GGA-PBEsol predicts that In₂AsN (P-4m2) (-1% biaxial strain in the (001) plane) has an average v_F of 3.072 10⁵ m/s, an E_strained − E_unstrained of 1.241 meV atom⁻¹ and a mean biaxial stress (tension positive) of -0.894 GPa.
PET-OMat-S (machine-learned potential) gives L10 NiFe (started as Cmmm) a ΔE (vs. P4/mmm phase) of -0.10 meV atom⁻¹.
DFT-LDA predicts that CoNiSi4 (P4/mmm) has a V/N of 12.4 Å³/atom.
DFT-LDA gives PdPtZn2 (P4/mmm) a DOS within ~0.2 eV of E_F of 0.323 states/eV per atom and an average v_F of 7.761 10⁵ m/s.
PBEsol+SOC gives a sheet of GaSe a conduction band minimum below the vacuum level of 3.74 eV.
GGA-PBE predicts that ordered Hf₀.₅Zr₀.₅NbO₄ (P-4m2) (+2% biaxial strain in the (001) plane, other dimensions held) has a mean NN distance of 2.073 angstrom, a minimum distance from Zr to its nearest neighbors of 2.089 angstrom and a longest center-to-vertex distance in the Zr coordination polyhedron of 2.089 angstrom.
GGA-PBEsol predicts that RuCo₂Cu (C2/m) (+3.6% uniaxial strain along [010], other dimensions held) (remark: not the ground state) has a net magnetization of 0.74 μB/atom.
MACE-MPA-0 (machine-learned potential) gives Cu₃Ni₅ (I4/mmm) a formation enthalpy of 0.04 eV/atom.